With HSE, we obtain for a gold–bismuth defect pair (AuSi–BiSi) in Si-I (charge +1, spin 3/2, about C3v symmetry, nucleus: Bi with 3 Si at 2.62 Å and 1 Au at 2.75 Å, part of the defect, 2.75 Å from the atom with the most spin) (remark: the ground state is unsure; the isotropic part lacks core polarization) a ²⁰⁹Bi Axx (principal hyperfine value of smallest magnitude) of 561 MHz, a second-largest-magnitude principal hyperfine constant of ²⁰⁹Bi of 561 MHz and a bismuth-209 hyperfine principal value, largest by magnitude of 821 MHz.